First-principles data

Compound  Symmetry  Case  Method  Remark  Result
substitutional Rh atom in the top layer of Pt(111)  -  -  BEEF-vdW on rescaled rev-vdW-DF2 geometries  the same calculation in rev-vdW-DF2 missed its lab check on pure metals  substitution energy (Rh taken from solid Rh, Pt returned to solid Pt) 0.31 eV; segregation energy (from the like site 4.6 Å deep, negative if this site is favored) 0.35 eV
amorphous In-Ga-Zn-O (In:Ga:Zn = 1:4:1)  -  O atom (of a hydroxyl; neighbours Zn at 2.01 Å (which has 4 O), In at 2.27 Å (5 O), In at 2.62 Å (7 O); H at 0.970 Å; 0.97 Å from the defect) at interstitial H (charge +1; as a hydroxyl; nearest metals Zn at 2.4 Å, In at 2.7 Å, In at 2.8 Å, Zn at 2.9 Å and Ga at 3.2 Å), broadening width 1 eV, energies corrected to reproduce the experimental peak in ZnO  LAK with a full core hole on r2SCAN geometries  such values missed their lab check; a learned potential made the glass  onset of the O K-edge absorption (where the cross-section reaches 0.25 Mb) 533.05 eV; centroid of the O K-edge absorption (over 528 to 548 eV) 538.81 eV; peak energy of the O K-edge absorption (1st of 2 peaks) 535.3 eV; peak energy of the O K-edge absorption (2nd of 2 peaks) 538.9 eV
rutile germanium dioxide  P4$_2$/mnm, no. 136  Pd$_{Ge}$, most stable configuration of each charge state  HSE06 hybrid DFT  not checked against measurements  lowest principal value of the elastic dipole (positive if it expands the crystal) (charge 0) 4.2 eV; middle principal value of the elastic dipole (positive if it expands the crystal) (charge 0) 4.6 eV; highest principal value of the elastic dipole (positive if it expands the crystal) (charge 0) 9.7 eV
intermediate in the gas-phase formation of Ta(CH$_3$)$_2$Cl$_3$ and Al(CH$_3$)$_2$Cl from Ta(CH$_3$)Cl$_4$ and Al(CH$_3$)$_3$ via ligand exchange  -  singlet state, old and new bonds both present  ωB97X-D3(BJ)  -  Al-Cl distance (bond that the reaction forms) 2.23 Å; Al-Cl Mayer bond order (bond that the reaction forms) 0.69
regular silicon-silicon bond with extra chlorine close to the interface between SiO$_2$ and Si(001) (model 3)  -  d$_{int}$ = 1.6 Å (in Si, from interface #1)  HISS  one site in one model; the passivant doesn't stay bonded at the defect; the defect moves or rebonds away from this site; not checked against measurements  binding energy (positive if bound) relative to a free Cl atom (charge +1 before and after) 2.72 eV; binding energy (positive if bound) relative to a free Cl atom (Fermi level at the VBM of Si) 1.85 eV
gaseous SnCl3(OEt)  -  name: trichloro(ethoxo)tin  binary-encounter-Bethe (BEB) theory on G0W0 levels//ωB97X-D3(BJ)  this method missed its lab check  peak total electron-impact ionization cross section 20.5 Å²
w-AlN  -  Bi on Al's site, charge +2  r2SCAN + T-matrix  not checked against measurements; the defect's scattering is probably a little low; a charged defect's resonance can depend on the cell's size  lowest resonant phonon-scattering frequency (sharp or broad, from the scattering phase shifts) 3.0 THz
Si(110), with one H on each top Si atom  -  etch step Br2(g) → Br (on a further Si) + Br (on the site's own Si), with the surface's Si-Si parted, and Si-H formed (the first reaction of Br2 near the Si-H end group's bond of (*Si)(*SiH)2SiH), 1.25 nm² cell  HSE06-D3(BJ)//r2SCAN+rVV10  r2SCAN+rVV10 missed its lab check on barriers; a lower path may exist; another bond may react more easily  activation barrier (from the adsorbed state) 0.96 eV; transition-state energy (relative to the separated reactants) 0.66 eV; reverse barrier 1.16 eV